DFT results

1. TaTi3Hf2N6 in #12: r²SCAN nearest-neighbour bond length d(Ti–N) 2.13 angstrom, nearest-neighbour bond length d(Hf–N) 2.21 angstrom, nearest-neighbour bond length d(Ta–N) 2.21 angstrom
2. Rh2CuTe4 in #227: r²SCAN nearest-neighbour bond length d(Cu–Te) 2.57 angstrom, nearest-neighbour bond length d(Rh–Te) 2.65 angstrom
3. InCu in #12: r²SCAN nearest-neighbour bond length d(Cu–In) 2.61 angstrom, nearest-neighbour spacing d(Cu–Cu) 2.67 angstrom
4. AlPtRuMn in #216: r²SCAN nearest-neighbour bond length d(Mn–Pt) 2.62 angstrom, nearest-neighbour bond length d(Mn–Ru) 2.62 angstrom, nearest-neighbour bond length d(Ru–Al) 2.62 angstrom
5. C5H4O3N2 in #36: r2SCAN+rVV10 nearest-neighbour bond length d(H–N) 1.03 angstrom, nearest-neighbour bond length d(C–H) 1.09 angstrom, nearest-neighbour bond length d(C–O) 1.22 angstrom, nearest-neighbour spacing d(C–C) 1.38 angstrom
6. GaInLa3 in #69: r²SCAN nearest-neighbour spacing d(In–In) 2.87 angstrom, nearest-neighbour bond length d(La–Ga) 3.20 angstrom
7. Be3HoAs3 in #148: r²SCAN nearest-neighbour bond length d(Be–As) 2.29 angstrom, nearest-neighbour bond length d(Ho–As) 2.84 angstrom
8. NbSrF6 in #166: r²SCAN nearest-neighbour bond length d(Nb–F) 1.98 angstrom, nearest-neighbour bond length d(Sr–F) 2.41 angstrom
9. silver(II) fluoride (AgF2) in #64: r2SCAN+rVV10 nearest-neighbour bond length d(Ag–F) 2.09 angstrom
10. V3CrPd12 in P4/mmm: r²SCAN nearest-neighbour bond length d(V–Pd) 2.70 angstrom, nearest-neighbour spacing d(Pd–Pd) 2.73 angstrom, nearest-neighbour bond length d(Cr–Pd) 2.74 angstrom
11. InAu6Ca5 in #71: r²SCAN nearest-neighbour bond length d(Ca–Au) 3.04 angstrom, nearest-neighbour bond length d(Au–In) 3.10 angstrom
12. VSrBaS4 in #11: r2SCAN+rVV10 nearest-neighbour bond length d(V–S) 2.19 angstrom, nearest-neighbour bond length d(Sr–S) 2.99 angstrom, nearest-neighbour bond length d(Ba–S) 3.16 angstrom
13. PdW4V5 in #123: r²SCAN nearest-neighbour bond length d(V–W) 2.61 angstrom, nearest-neighbour bond length d(V–Pd) 2.70 angstrom
14. Pu2Tl3O7 in #65: r2SCAN+rVV10 nearest-neighbour bond length d(Pu–O) 1.88 angstrom, nearest-neighbour bond length d(Tl–O) 2.91 angstrom
15. Sn3AlBa in #63: r²SCAN nearest-neighbour bond length d(Al–Sn) 2.75 angstrom, nearest-neighbour bond length d(Ba–Sn) 3.73 angstrom
16. Cr2Sc2C3 in #12: r²SCAN nearest-neighbour bond length d(Cr–C) 1.92 angstrom, nearest-neighbour bond length d(Sc–C) 2.26 angstrom
17. Cu3Ni in #225: r²SCAN nearest-neighbour spacing d(Cu–Cu) 2.44 angstrom, nearest-neighbour bond length d(Ni–Cu) 2.44 angstrom
18. SrCuAtO6 in P312: r2SCAN+U nearest-neighbour bond length d(Cu–O) 1.99 angstrom, nearest-neighbour bond length d(At–O) 2.00 angstrom, nearest-neighbour bond length d(Sr–O) 2.54 angstrom
19. MnPbCl5 in #15: r2SCAN+U+rVV10 nearest-neighbour bond length d(Mn–Cl) 2.26 angstrom, nearest-neighbour bond length d(Pb–Cl) 2.80 angstrom
20. Fe2Ru4GaAl in P4/mmm: r²SCAN nearest-neighbour bond length d(Fe–Ru) 2.57 angstrom, nearest-neighbour bond length d(Ru–Al) 2.57 angstrom, nearest-neighbour bond length d(Ru–Ga) 2.58 angstrom
21. OsO2F3 in Pc: r2SCAN+rVV10 nearest-neighbour bond length d(Os–O) 1.65 angstrom, nearest-neighbour bond length d(Os–F) 1.86 angstrom
22. Ir3Ni3Ta2 in #47: r²SCAN nearest-neighbour bond length d(Ni–Ir) 2.62 angstrom, nearest-neighbour bond length d(Ta–Ni) 2.64 angstrom
23. SnFeMg14 in #38: r²SCAN nearest-neighbour bond length d(Mg–Fe) 2.98 angstrom, nearest-neighbour bond length d(Mg–Sn) 3.04 angstrom, nearest-neighbour spacing d(Mg–Mg) 3.06 angstrom
24. C4H7BrINS2 in Cc: r2SCAN+rVV10 nearest-neighbour bond length d(C–H) 1.09 angstrom, nearest-neighbour bond length d(C–N) 1.32 angstrom, nearest-neighbour bond length d(C–S) 1.70 angstrom, nearest-neighbour bond length d(S–I) 2.59 angstrom, nearest-neighbour bond length d(I–Br) 2.77 angstrom
25. Ag3PtCl2F6 in C2/m: r²SCAN nearest-neighbour bond length d(Pt–F) 1.94 angstrom, nearest-neighbour bond length d(Ag–Cl) 2.47 angstrom, nearest-neighbour bond length d(Ag–F) 2.47 angstrom
26. low-temperature Ru2Ge3: r²SCAN nearest-neighbour bond length d(Ru–Ge) 2.40 angstrom
27. FeLaCN in #129: r²SCAN nearest-neighbour bond length d(C–N) 1.41 angstrom, nearest-neighbour bond length d(Fe–C) 2.19 angstrom, nearest-neighbour bond length d(La–N) 2.55 angstrom
28. Bi2AgS4 in #227: r2SCAN+rVV10 nearest-neighbour bond length d(Ag–S) 2.48 angstrom, nearest-neighbour bond length d(Bi–S) 2.79 angstrom
29. NiN6H18I6 in #15: r2SCAN+U+rVV10 nearest-neighbour bond length d(N–H) 1.02 angstrom, nearest-neighbour bond length d(Ni–N) 2.13 angstrom, nearest-neighbour bond length d(H–I) 2.80 angstrom, nearest-neighbour spacing d(I–I) 2.94 angstrom
30. BaGeRuO6 in P312: r²SCAN nearest-neighbour bond length d(Ge–O) 1.90 angstrom, nearest-neighbour bond length d(Ru–O) 1.91 angstrom, nearest-neighbour bond length d(Ba–O) 2.70 angstrom
31. C4H8CrO5 in #15: r2SCAN+U+rVV10 nearest-neighbour bond length d(H–O) 0.97 angstrom, nearest-neighbour bond length d(H–C) 1.09 angstrom, nearest-neighbour bond length d(C–O) 1.27 angstrom, nearest-neighbour bond length d(Cr–O) 2.00 angstrom
32. CdMg2Rb3F9 in #164: r²SCAN nearest-neighbour bond length d(Mg–F) 2.00 angstrom, nearest-neighbour bond length d(Cd–F) 2.22 angstrom, nearest-neighbour bond length d(Rb–F) 2.92 angstrom